Computed values

Ge2SiN4 (Cc) by HSE06@PBE → computed electronic band gap 4.12 eV
MgCd2ZnS4 (P3m1), +0.5% (0001) biaxial strain by PBEsol → E_strain 0.258 meV atom⁻¹, average in-plane stress (σxx + σyy)/2 (tensile > 0) 0.516 GPa
TiMo2ReS8 (P3m1), +3% (0001) biaxial strain by PBE+D3(BJ) → magnetic moment 0.01 Bohr magnetons per atom
InGaAlP3 (Imm2), on the lattice of InGaAlAs3 by HSE06 → computed electronic band gap 1.41 eV